1. HfZrO4 (Pc), Al on Hf's site next to C on O's site, polar orthorhombic phase, Hf and Zr in alternate (001) planes, charge 0, at a 3-fold site of O, C1 symmetry: PBEsol at r2SCAN's lattice bond length C-O (at the defect) 1.459 Å, mean distance from Al to 2 O neighbours (for the defect's Al) 1.813 Å
2. monoclinic HfO2(001) hydroxylated to 7.6 bridged OH groups/nm², C atom (bonded to O and 2 C, and to O of the surface) of intact adsorbed hexafluoroacetylacetone (enol), coverage 0.95 per nm²: r2SCAN+rVV10 (remark: at best metastable, as a reacted form is lower) bond length C-O 1.41 Å, shortest bond length C-C 1.50 Å, longest bond length C-C 1.56 Å, bond length C-O (to the surface) 1.42 Å, height above the adsorbate-free surface's top heavy atom 1.3 Å